Calculated properties

At the r²SCAN+D3(BJ) level, monoclinic C18H10Cl2N2O4 [#14] (at p = 4.5 GPa) shows a longest C bond length in the first coordination shell of 1.520 angstrom and a dilatation ΔV/V of -14.18 %. At the r²SCAN+D3(BJ) level, trigonal PbCa2Cl6 [#162] shows a conduction-band effective mass of 2.24 m0. According to PBE0, MgTiO3 [R32] (R32 order with 12% unlike pairs) (remark: doubtful: it includes the strain energy of another functional's geometry) has an E − E(R-3 order, 25% unlike pairs) of 189.4 meV per atom. At the HSE06 hybrid DFT level, rhombohedral Ag2ScNaCl6 [#146] (at p = 3 GPa) shows a dilatation ΔV/V of -8.079 %. At the SevenNet-l3i5 (machine-learned potential) level, orthorhombic Al4CuMnSc2 [#38] shows a volume of 16 A^3/atom. According to MACE-MPA-0 (machine-learned potential), tetragonal Ni7W [#139] has a lowest zone-centre optic mode frequency (negative when imaginary) of 116.1 1/cm. According to r2SCAN meta-GGA, monoclinic Al3Ga2O8 [#12] (ε_[100] = -1.5%, uniaxial) has a longest Al bond length in the first coordination shell of 1.956 angstrom and an average transverse strain of 0.479 %. At the PET-OMat-S+D3(BJ) (machine-learned potential) level, C10H2Cl2O2S2 [P21/c] (remark: without LO-TO splitting) shows a maximum zone-center phonon frequency (no LO-TO splitting) of 3187 1/cm. At the HSE06 hybrid DFT level, orthorhombic Cd3Hg2Se4Te [#44] (biaxially strained by +2% in the (100) plane) shows a calculated direct gap E_g,dir of 0.485 eV. According to DFT (PBEsol), monoclinic V2La2C3 [#12] has a density of electronic states g(E) within roughly 0.2 eV on either side of the Fermi level of 0.631 states/eV per atom. According to HSE06@PBE, Zn4InAlO7 [P63/mmc] has a calculated band gap E_g of 3.1 eV. According to SevenNet-0 (machine-learned potential), trigonal Zn4Hg3CdSe8 [#156] has a formation enthalpy of -0.5 eV/atom. According to GFN1-xTB (tight binding), tetragonal CdPb3Se4 [#123] (ε_[110] = -4.5%, uniaxial) has an energy difference ΔE with respect to the unstrained lattice of 39.47 meV per atom and a stress along the uniaxial loading direction (positive for tension) of -11.43 GPa. According to DFT (PBEsol), orthorhombic SnZrPb2O6 [#25] (biaxially strained by +1% in the (001) plane) has a conduction-band effective mass of 0.35 m0. According to DFT (PBEsol), orthorhombic Pd5Re [#65] (biaxially strained by +2.4% in the (001) plane) has a density of electronic states g(E) within roughly 0.2 eV on either side of the Fermi level of 0.921 states/eV per atom, an energy difference ΔE with respect to the unstrained lattice of 14.52 meV per atom and a mean in-plane normal stress in the tension-positive convention of 6.270 GPa. According to PBEsol+D3(BJ), monoclinic B2S2O9 [#5] (at p = 1.5 GPa) (remark: doubtful) has a hole eff. mass (directional harmonic avg.) of 2.641 m0.